Simulation summary

θ-Al2O3 [C2/m, monoclinic], missing Al atom, charge -1, spin 1, on the Al site with 4 O at a mean 1.77 Å, about C2h symmetry, nucleus: Al with 6 O at 1.85 to 2.02 Å, 1.89 Å from the atom with the most spin, mean of 4 alike / r²SCAN on HSE06 geometries (remark: the isotropic part lacks core polarization) / isotropic ²⁷Al hyperfine coupling a: -12.4 MHz / axial ²⁷Al hyperfine coupling b (A∥ = a + 2b): 0.54 MHz
initially bare bixbyite In2O3(111) surface after replacement of 6.8 O/nm² with Br (2 Br per O replaced), removal of one surface atom as InBr3(g), surface unit cell of 1.78 nm² / HSE06//r²SCAN+rVV10 (remark: not checked against measurements; a rebuilt layer, which a real surface needn't reach; an upper bound) / removal energy (at the easiest site found, with any ligands taken from the surface): 0.31 eV
uncovered GaN (10-10) crystal face, etch step *Ga + *NH2 + HF(g) → *Ga-F + NH3(g) (HF turning NH2 into NH3; once the site has reacted with 2 HF), 0.99 nm² supercell / r²SCAN+rVV10 / Ga-F distance at the transition state (a bond that the reaction forms): 2.07 Å / N-H distance at the transition state (a bond that the reaction forms): 1.32 Å / F-H distance at the transition state (a bond that the reaction breaks): 1.20 Å / N-Ga distance at the transition state (a bond that the reaction breaks, shorter of two): 2.09 Å / N-Ga distance at the transition state (a bond that the reaction breaks, longer of two): 2.34 Å / lower bound on the transition state's imaginary frequency: 864 cm-1
an adlayer of CN on Ru/Si-terminated CsCl-type RuSi(110), 0.97 nm² cell / r²SCAN+rVV10//rev-vdW-DF2 (remark: not checked against measurements; the surface itself rearranges; at best metastable in rev-vdW-DF2; a forced packing, past saturation) / mean formation energy per adsorbate (14.4 per nm², against CH4(g), NH3(g) and H2(g)): 4.16 eV
anatase (TiO2), F atom occupying an O lattice site paired with H in an interstitial position, charge state +2 / DFT-r2SCAN (remark: such values missed their lab check, which had only other elements) / initial-state Ti 2p binding-energy shift from the perfect crystal (mean over 2 atoms 2.4 Å from the defect's centre): 0.07 eV / initial-state Ti 2p binding-energy shift from the perfect crystal (mean over 2 atoms 2.9 Å from the defect's centre): 0.01 eV / initial-state Ti 2p binding-energy shift from the perfect crystal (one atom 3.7 Å from the defect's centre): 0.19 eV / initial-state Ti 2p binding-energy shift from the perfect crystal (one atom 4.0 Å from the defect's centre): 0.19 eV / initial-state Ti 2p binding-energy shift from the perfect crystal (one atom 5.2 Å from the defect's centre): 0.22 eV
InGaZnO4 [P2/m, monoclinic], F in an interstitial position paired with H in an interstitial position, Ga and Zn ordered in rows, charge +1, spin 1/2, about C1 symmetry, nucleus: In with 6 O at 2.15 to 2.26 Å, 3.16 Å from the atom with the most spin / PBEsol on HSE06 geometries (remark: a lower, rearranged state exists) / quadrupole coupling eQVzz/h of ¹¹⁵In: 200 MHz / net spin on the atom (in its Voronoi cell): -0.001 electrons
rutile TiO2 with 1 Pb for Ti and 1 O vacancy in 16 formula units, lowest arrangement found, stress-free, space group Cm, the ideal rutile cell's axes a ≤ b, single domain at 0 K and fixed strain / DFT (LDA) (remark: the same calculation in r2SCAN+rVV10 missed its lab check; the rutile cell is partly reconstructed; the rutile cell can't hold a distortion that may lower it; the cell is polar, so this may be a frozen ferroelectric's response; undoped rutile TiO2 comes out much too soft) / mean static permittivity: 141 / static permittivity along a: 92.1 / static permittivity along b: 92.1 / static permittivity along c: 238
second TS of aqueous Sc–O bond scission by the HF/H3O⁺ pair in Sc(OH)2(H2O)-OSc(OH)2(H2O) (a molecular model of Sc2O3), 3 further explicit waters, etchant at 1 mol/L, its parts already together, a path on which the metal first binds the new group; at this point: Sc-O breaks / B3LYP-D4/C-PCM / Sc-O distance (bond to the leaving group): 3.339 Å / magnitude of the imaginary frequency: 72 cm-1
dissociation of adsorbed SiF4 into adsorbed SiF3 and F on the Ni/Si-terminated NiSi(111) surface / RPBE//rev-vdW-DF2 (remark: not checked against measurements) / reaction energy (each species adsorbed separately): -0.91 eV
aqueous [MoO2(C4H4O5)(H2O)2], distorted octahedral, singlet, ligand bound by 1 alcohol O and 1 carboxyl O, protonated at carboxyl O; ligand, in any protonation state: L-malate / ωB97M-V/SMD//B3LYP-D4 with no outer waters / HOMO energy: -10.130 eV / LUMO energy (may be a diffuse state): -0.369 eV / continuum solvation energy: -157.0 kJ/mol / dipole moment: 6.93 D
GaSb [F-43m, cubic], Ca on Ga's site at the antiphase boundary on (110), charge state -1 / r²SCAN (VASP) (remark: at some site the defect moved away as it relaxed) / Bader charge of Ca (on the site nearest the fault plane): 1.3 e / shortest Ca-Ga distance (on the site nearest the fault plane): 2.809 Å / displacement of Ca off its site (on the site nearest the fault plane): 2.03 Å / Bader charge of Ca (far from the fault): 1.4 e / shortest Ca-Sb distance (far from the fault): 2.947 Å / displacement of Ca off its site (far from the fault): 0.17 Å
diamond (C), Ga on a lattice site / DFT-HSE06 (remark: not checked against measurements) / zero phonon line (electron capture at charge 0): 4.28 eV / relaxation energy (electron capture at charge 0): 0.24 eV / mean phonon energy (electron capture at charge 0): 137 meV / lower bound on the Huang Rhys factor (electron capture at charge 0): 1.7 / classical barrier to nonradiative capture (electron capture at charge 0): 16.99 eV / emission peak if radiative (electron capture at charge 0): 4.04 eV
polar o-HfO2 with 6.25% of the cations replaced by Si, (111)-oriented film, ε = -2% (biaxial), one Hf30Si2O64 special quasirandom structure, monodomain, x1 along the long cell axis, x3 along P referenced to fluorite / DFT (LDA) (remark: not checked against measurements) / elastic constant C44: 88 GPa / elastic constant C55: 68 GPa / elastic constant C66: 123 GPa
Si-I, F on a lattice site, uncharged, 1 unpaired e⁻, fluorine relaxed to a quasi-interstitial position beside the vacated site / r²SCAN + T-matrix and Boltzmann transport (remark: this method missed its lab check; leaves out scattering by the defect's spin or reorientation; rough, as it's largely extrapolated to long waves; rough, as its spin state depends on the k-points; rough, as an atom is too loosely held to be harmonic) / lattice thermal conductivity at 300 K (1e21 defects/cm³): 14.9 W/(m K)
amorphous SiOCN with 11% H (modelled as Si40O40N18C10H14), reaction Si-O + H2 → Si-H + H-O of one molecule with one Si-O bond, at one 1.62 Å bond picked as typical, with the attacked Si bonded to 3 O and 1 N, and the leaving O to 2 Si at an angle of 120° to the bond / r²SCAN+rVV10 (remark: barely checked against measurements; the glass is a bond-switching model; probably about 0.2 eV too low, to judge by coupled cluster on molecules; the attacked bond doesn't fully break) / transition-state energy (relative to the free gas and the empty glass): 2.78 eV / activation barrier (from the molecule's lowest state beside the bond): 2.87 eV
a-HfO2 surface, F surface density 6.7 nm⁻², ligand transfer F* + AlCl2(CH3) → Cl* + AlFCl(CH3), which hands Cl to a top Hf atom (originally bonded to 5 F and 1 O), surface unit cell of 1.19 nm² / HSE06-D3(BJ)//r²SCAN+rVV10 (remark: not checked against measurements; one patch of a glass that a learned potential made; the surface is metastable, as it has a lower form) / adsorption energy before reaction (negative if bound): -2.30 eV / reaction energy (from the separated reactants to the separated products): -0.03 eV / reaction energy (from the separated reactants to the adsorbed products, before desorption): -2.11 eV / desorption energy of the gaseous product: 2.08 eV